Calculated properties

We ran HSE06 on r2SCAN geometries on a Ga atom (bonded to 4 O; 2.27 Å from the defect) at interstitial H (charge +1; as a hydroxyl; nearest metals Ga at 2.3 Å, Ga at 2.4 Å, Zn at 2.6 Å, Zn at 2.6 Å and Ga at 2.9 Å) in amorphous InGaZnO4 (remark: such values missed their lab check; a learned potential made the glass) and found that its ⁷¹Ga NMR quadrupolar coupling parameter C_Q is -11.4 MHz.